DFT results

BaIn2Se4 in I422 was studied in r2SCAN+rVV10, where its 5p orbital population per Ba atom (occupied states) equals 6.0, its barium 5p band centre (filled states only, valence band top at zero) equals -12.28 eV, its 5s orbital population per In atom (occupied states) equals 1.0, its indium 5s band centre (filled states only, valence band top at zero) equals -5.40 eV, its 5p orbital population per In atom (occupied states) equals 1.6 and its 4p orbital population per Se atom (occupied states) equals 4.8.

strontium magnesium molybdate (Sr2MgMoO6) in I4/m was studied in r²SCAN, where its avg. Bader charge (Sr) equals 1.64 e, its avg. Bader charge (Mg) equals 1.76 e, its avg. Bader charge (Mo) equals 2.87 e and its avg. Bader charge (O) equals -1.32 e.

NiGaSi in F-43m was studied in r²SCAN, where its Fermi-level density of states equals 0.30 per eV per atom.

KPbYCl6 in P-31c was studied in r2SCAN shifted to the HSE06 gap + spin-orbit coupling, where its long-wavelength refractive index equals 1.78, its optical permittivity ε_opt equals 3.16, its index of refraction at 589 nm equals 1.82, its optical birefringence (λ → ∞) equals 0.057, its birefringence (λ = 589 nm) equals 0.065 and its Abbe number (νd) equals 25.

Er3Ni6Ga2 in Im-3m was studied in r²SCAN, where its mean Bader atomic volume of erbium equals 17.3 Å³, its mean Bader atomic volume of nickel equals 13.9 Å³ and its mean Bader atomic volume of gallium equals 16.7 Å³.

Li2Nb2OsIrGa2 in P-4m2 was studied in r²SCAN, where its first-neighbor distance r(Li–Ga) equals 2.64 angstrom, its first-neighbor distance r(Os–Ga) equals 2.64 angstrom, its first-neighbor distance r(Li–Nb) equals 2.65 angstrom and its first-neighbor distance r(Nb–Ir) equals 2.66 angstrom.

Within r²SCAN, YHf4Rh5 in P4/mmm is found to have a ρλ along the worst axis of 59.1 ×10⁻¹⁶ Ω m².

Within r²SCAN, Ba2Fe3B5 in C2 is found to have a cell volume per atom of 14 Å^3/atom.